Simulation summary

Task: estimate the r2SCAN+rVV10 result for FrK₂H₃ (P3̄m1).
Answer: electron mass (in the ab plane) 0.41 m_e and electron mass (along c) 1.2 m_e

Task: estimate the r2SCAN+SOC result for Fe₃CuAl₄ (P4/mmm).
Answer: orbital moments (spins along c, Cu) 0.002 μB and orbital moments (spins along a, Cu) 0.004 μB

Q: What does DFT-r2SCAN give for Ta₅Ru₄Rh (P4/mmm)?
A: The wavelength (dip in reflectance) is 630 nm and the reflectance (dip in reflectance) is 52 %.

Task: estimate the DFT-r2SCAN result for Pu₂Cl₃F₂ (C2/m).
Answer: nearest neighbours (Pu–F) 2.39 Å and nearest neighbours (Pu–Cl) 2.83 Å